C14H13N2O6V (P-1); r2SCAN+rVV10 shifted to the HSE06 gap; long-wavelength refractive index: 1.98; high-frequency relative permittivity: 3.93; real refractive index (589 nm): 2.23; optical anisotropy Δn in the long-wavelength limit: 0.690; 589 nm birefringence: 1.114; threshold energy for direct absorption of 1 per micrometer: 2.16 eV
Ca2Ti7O16 (R-3); r2SCAN shifted to the HSE06 gap; long-wavelength refractive index: 2.33; high-frequency relative permittivity: 5.42; real refractive index (589 nm): 2.41; optical anisotropy Δn in the long-wavelength limit: 0.082; 589 nm birefringence: 0.096; Abbe number: 21
C6H5N3 (P21/m); r2SCAN+rVV10 shifted to the HSE06 gap; long-wavelength refractive index: 1.88; high-frequency relative permittivity: 3.53; real refractive index (589 nm): 1.96; optical anisotropy Δn in the long-wavelength limit: 0.784; 589 nm birefringence: 0.904; Abbe number: 15
Tl2HgCl4 (Pbam); r2SCAN+rVV10 shifted to the HSE06 gap; long-wavelength refractive index: 2.06; high-frequency relative permittivity: 4.24; real refractive index (589 nm): 2.13; optical anisotropy Δn in the long-wavelength limit: 0.042; 589 nm birefringence: 0.048; Abbe number: 20
Hg2SnBr2 (R-3m); r2SCAN+rVV10 shifted to the HSE06 gap; long-wavelength refractive index: 2.70; high-frequency relative permittivity: 7.29; real refractive index (589 nm): 3.28; optical anisotropy Δn in the long-wavelength limit: 0.139; 589 nm birefringence: 0.194; threshold energy for direct absorption of 1 per micrometer: 1.50 eV
LiMnVO4 (Cmcm); r2SCAN+U shifted to the HSE06 gap; long-wavelength refractive index: 2.09; high-frequency relative permittivity: 4.37; real refractive index (589 nm): 2.18; optical anisotropy Δn in the long-wavelength limit: 0.073; 589 nm birefringence: 0.098; Abbe number: 16
Bi2(SO4)3 (C2/c); r2SCAN shifted to the HSE06 gap; long-wavelength refractive index: 1.79; high-frequency relative permittivity: 3.20; real refractive index (589 nm): 1.82; optical anisotropy Δn in the long-wavelength limit: 0.050; 589 nm birefringence: 0.053; Abbe number: 42
CuBr2 (C2/m); r2SCAN+rVV10 shifted to the HSE06 gap; long-wavelength refractive index: 2.32; high-frequency relative permittivity: 5.37; real refractive index (589 nm): 3.02; optical anisotropy Δn in the long-wavelength limit: 0.728; 589 nm birefringence: 1.708; threshold energy for direct absorption of 1 per micrometer: 2.28 eV
SrIn2USe4 (P2/m); r2SCAN+rVV10 shifted to the HSE06 gap; long-wavelength refractive index: 2.86; high-frequency relative permittivity: 8.15; real refractive index (589 nm): 3.19; optical anisotropy Δn in the long-wavelength limit: 0.277; 589 nm birefringence: 0.650; threshold energy for direct absorption of 1 per micrometer: 1.59 eV
Mn5(SO4)(OH)8 (P-1); r2SCAN+U shifted to the HSE06 gap; long-wavelength refractive index: 1.67; high-frequency relative permittivity: 2.78; real refractive index (589 nm): 1.69; optical anisotropy Δn in the long-wavelength limit: 0.006; 589 nm birefringence: 0.006; Abbe number: 48
Lu2O2(SO4) (C2/c); r2SCAN shifted to the HSE06 gap; long-wavelength refractive index: 1.88; high-frequency relative permittivity: 3.52; real refractive index (589 nm): 1.90; optical anisotropy Δn in the long-wavelength limit: 0.049; 589 nm birefringence: 0.052; Abbe number: 65
Ba4InTe5 (I4); r2SCAN+rVV10 shifted to the HSE06 gap; long-wavelength refractive index: 2.99; high-frequency relative permittivity: 8.91; real refractive index (589 nm): 2.61; optical anisotropy Δn in the long-wavelength limit: 0.795; 589 nm birefringence: 0.377; threshold energy for direct absorption of 1 per micrometer: 0.58 eV
Ba2ErCl7 (P21/c); r2SCAN+rVV10 shifted to the HSE06 gap; long-wavelength refractive index: 1.80; high-frequency relative permittivity: 3.23; real refractive index (589 nm): 1.82; optical anisotropy Δn in the long-wavelength limit: 0.017; 589 nm birefringence: 0.019; Abbe number: 45
quartz-type GaAsO4; r2SCAN shifted to the HSE06 gap; long-wavelength refractive index: 1.68; high-frequency relative permittivity: 2.83; real refractive index (589 nm): 1.70; optical anisotropy Δn in the long-wavelength limit: 0.019; 589 nm birefringence: 0.019; Abbe number: 51
NaCo2As3O10 (P-1); r2SCAN+U shifted to the HSE06 gap; long-wavelength refractive index: 1.80; high-frequency relative permittivity: 3.24; real refractive index (589 nm): 1.83; optical anisotropy Δn in the long-wavelength limit: 0.034; 589 nm birefringence: 0.036; Abbe number: 36
ZnH2Se2O8 (P21/c); r2SCAN shifted to the HSE06 gap; long-wavelength refractive index: 1.70; high-frequency relative permittivity: 2.91; real refractive index (589 nm): 1.73; optical anisotropy Δn in the long-wavelength limit: 0.046; 589 nm birefringence: 0.048; Abbe number: 49
C7H3O2N2Cl (P-1); r2SCAN+rVV10 shifted to the HSE06 gap; long-wavelength refractive index: 1.83; high-frequency relative permittivity: 3.36; real refractive index (589 nm): 1.90; optical anisotropy Δn in the long-wavelength limit: 0.545; 589 nm birefringence: 0.618; Abbe number: 17
LiPb2GaCl6 (R3); r2SCAN shifted to the HSE06 gap with spin–orbit coupling; long-wavelength refractive index: 2.05; high-frequency relative permittivity: 4.21; real refractive index (589 nm): 2.15; optical anisotropy Δn in the long-wavelength limit: 0.024; 589 nm birefringence: 0.025; Abbe number: 13
cubic antiperovskite Sr3AsN; r2SCAN+rVV10 shifted to the HSE06 gap; long-wavelength refractive index: 2.68; high-frequency relative permittivity: 7.19; real refractive index (589 nm): 3.14; threshold energy for direct absorption of 1 per micrometer: 1.44 eV; calculated onset–gap separation (E_onset − E_gap): 0.22 eV; threshold energy for direct absorption of 10 per micrometer: 2.30 eV
Sr2Mg(BO3)2 (R-3m); r2SCAN shifted to the HSE06 gap; long-wavelength refractive index: 1.72; high-frequency relative permittivity: 2.96; real refractive index (589 nm): 1.74; optical anisotropy Δn in the long-wavelength limit: 0.074; 589 nm birefringence: 0.077; Abbe number: 65
SrZnOTe (P63mc); r2SCAN shifted to the HSE06 gap; long-wavelength refractive index: 2.33; high-frequency relative permittivity: 5.42; real refractive index (589 nm): 2.47; optical anisotropy Δn in the long-wavelength limit: 0.190; 589 nm birefringence: 0.262; Abbe number: 12
Cs3AcBi2Se6 (C2/m); r2SCAN shifted to the HSE06 gap with spin–orbit coupling; long-wavelength refractive index: 2.73; high-frequency relative permittivity: 7.44; real refractive index (589 nm): 3.40; optical anisotropy Δn in the long-wavelength limit: 0.194; 589 nm birefringence: 0.485; threshold energy for direct absorption of 1 per micrometer: 2.17 eV
C4H4Cl4O3 (P21/c); r2SCAN+rVV10 shifted to the HSE06 gap; long-wavelength refractive index: 1.66; high-frequency relative permittivity: 2.76; real refractive index (589 nm): 1.68; optical anisotropy Δn in the long-wavelength limit: 0.206; 589 nm birefringence: 0.219; Abbe number: 56
C12H18N4O2 (C2/c); r2SCAN+rVV10 shifted to the HSE06 gap; long-wavelength refractive index: 1.72; high-frequency relative permittivity: 2.94; real refractive index (589 nm): 1.75; optical anisotropy Δn in the long-wavelength limit: 0.227; 589 nm birefringence: 0.266; Abbe number: 28
Cs2RbMgCl5 (Immm); r2SCAN+rVV10 shifted to the HSE06 gap; long-wavelength refractive index: 1.62; high-frequency relative permittivity: 2.63; real refractive index (589 nm): 1.64; optical anisotropy Δn in the long-wavelength limit: 0.018; 589 nm birefringence: 0.019; Abbe number: 50
C16H24B2P2 (P-1); r2SCAN+rVV10 shifted to the HSE06 gap; long-wavelength refractive index: 1.76; high-frequency relative permittivity: 3.09; real refractive index (589 nm): 1.79; optical anisotropy Δn in the long-wavelength limit: 0.258; 589 nm birefringence: 0.288; Abbe number: 29
Ra4ZrRu3O12 (R-3m); r2SCAN shifted to the HSE06 gap; long-wavelength refractive index: 2.84; high-frequency relative permittivity: 8.08; real refractive index (589 nm): 2.30; optical anisotropy Δn in the long-wavelength limit: 1.162; 589 nm birefringence: 0.706; threshold energy for direct absorption of 1 per micrometer: 1.46 eV
LiBaSF (P4/nmm); r2SCAN shifted to the HSE06 gap; long-wavelength refractive index: 1.91; high-frequency relative permittivity: 3.66; real refractive index (589 nm): 1.96; optical anisotropy Δn in the long-wavelength limit: 0.026; 589 nm birefringence: 0.028; Abbe number: 26
C10H10O6 (C2/c); r2SCAN+rVV10 shifted to the HSE06 gap; long-wavelength refractive index: 1.78; high-frequency relative permittivity: 3.17; real refractive index (589 nm): 1.85; optical anisotropy Δn in the long-wavelength limit: 0.424; 589 nm birefringence: 0.520; Abbe number: 11
Cs2TlPaF8 (I-4m2); r2SCAN shifted to the HSE06 gap; long-wavelength refractive index: 1.59; high-frequency relative permittivity: 2.54; real refractive index (589 nm): 1.61; optical anisotropy Δn in the long-wavelength limit: 0.005; 589 nm birefringence: 0.006; Abbe number: 44
MnIn2Zr2S6 (C2/m); r2SCAN shifted to the HSE06 gap; long-wavelength refractive index: 2.99; high-frequency relative permittivity: 8.93; real refractive index (589 nm): 3.90; optical anisotropy Δn in the long-wavelength limit: 0.186; 589 nm birefringence: 0.578; threshold energy for direct absorption of 1 per micrometer: 1.83 eV
CsRb2UF8 (I-4m2); r2SCAN+U shifted to the HSE06 gap; long-wavelength refractive index: 1.50; high-frequency relative permittivity: 2.26; real refractive index (589 nm): 1.52; optical anisotropy Δn in the long-wavelength limit: 0.009; 589 nm birefringence: 0.010; Abbe number: 53